First-principles data

the reaction CH3CH2OH* → CH2CH2OH* + H* on Ru(0001) precovered with 2.9 PF3 per nm², 1.02 nm² cell | harmonic transition-state theory on RPBE//rev-vdW-DF2 (remark: any barrier to entering the layer is left out) | log10(sr) at 300 °C, with sr the reactive sticking coefficient without blocking by the layer: -12.2
CO* decomposition to C* and O* over chlorine-covered Mo(110) (8.9 Cl adatoms per nm²), slab area 1.12 × 10⁻¹⁴ cm² per cell | harmonic transition-state theory on rev-vdW-DF2 (remark: this method missed its lab check on clean surfaces' barriers; the barrier may be too high, as the path starts above the reactants' lowest state; any barrier to entering the layer is left out) | log10(sr) at 300 °C, with sr the reactive sticking coefficient without blocking by the layer: -6.4